DFT results

Pt₃STeSe₄ [P1] by HSE06+D3(BJ) (remark: doubtful: it relaxed to a cell whose proportions differ from the given one's by over 8%) → calculated Eg 0.0 eV
BaOsRuO₆ [P312] by HSE06 (remark: doubtful) → net magnetic moment μ 0.0 Bohr magnetons per atom
FrAu3S2 [P-3m1] by r2SCAN → electron effective mass m* 0.37 m_0
In₂Al₅N₄As₃ [Cm] by HSE06 → heat of formation -0.5 eV/atom
Sc₃Zn₄Si₂ [P6̄2m] by PBEsol → room-temperature resistivity 33 μΩ-cm
LiCdTeI [R3m] by PBEsol → hole effective mass mh* harmonically averaged over directions 0.271 m_0, arithmetic mean of the Voigt and Reuss shear moduli 8.53 GPa, Hill-averaged Young's modulus 22.93 GPa, elastic stiffness coefficient c11 44.82 GPa, elastic stiffness coefficient c12 22.56 GPa
Sr₂CdPAs [P2₁/m] by PBEsol (remark: doubtful: a reported test of magnetic order or of stability may not show what is said of it) → calculated Eg 0.7 eV
MgAuGa [F4̄3m] by LDA → near-Fermi-level density of states (DOS, window half-width ≈ 0.2 eV) 0.378 states/eV per atom, mean magnitude of the group velocity on the Fermi surface 10.43 10⁵ m/s